Calculated properties

## GaAl3S6 (#1)
r2SCAN results
bulk modulus B: 37 GPa

## (10-12)-oriented Hf4GeN3 surface (#194)
r2SCAN+rVV10 results
surface energy γ: 2.30 J/m^2

## ScVCrGa (#216)
r2SCAN results
magnetic moment: 0.18 μ_B/atom

## ZrN (P63/mmc), spin-orbit: if heavy
r2SCAN results
electrical resistivity due to phonon scattering at 300 K along the least resistive direction: 18.28 μΩ-cm
resistivity anisotropy ρ_max/ρ_min: 2.63
phonon contribution to the resistivity at 77 K from Ziman's formula with the r2SCAN functional and any spin-orbit coupling (SOC) correction: 2.13 μΩ-cm
temperature coefficient of the phonon-limited resistivity at 300 K (r2SCAN, with any spin-orbit correction): 0.458 % per K
electron Drude lifetime τ_D at T = 300 K from r2SCAN, with spin–orbit correction if any: 29.0 fs
plasma frequency (r2SCAN, with any SOC correction): 2.33 eV